Calculated properties

When gaseous NbF5(SMe2) (name: (dimethyl sulfide)pentafluoroniobium) is calculated with binary-encounter-Bethe (BEB) theory on G0W0 levels//ωB97X-D3(BJ) (remark: not checked against measurements), the maximum total EI cross section is 18.9 Å² and the peak position of the electron-impact ionization cross section is 95 eV.

We ran binary-encounter-Bethe (BEB) theory on G0W0 levels//ωB97X-D3(BJ) on gaseous InFI2 (name: fluorodiiodoindium) (remark: this method missed its lab check) and found that its maximum total EI cross section is 15.0 Å².

We ran binary-encounter-Bethe (BEB) theory on Hartree-Fock orbitals with an ωB97M-V threshold on gaseous Sb(OEt)3 (name: triethoxoantimony) (remark: this method missed its lab check) and found that its maximum total EI cross section is 23.7 Å².

We ran binary-encounter-Bethe (BEB) theory on Hartree-Fock orbitals with an ωB97M-V threshold on gaseous GeH3(NHtBu) (name: (tert-butylamino)germane) (remark: this method missed its lab check) and found that its maximum total EI cross section is 17.2 Å².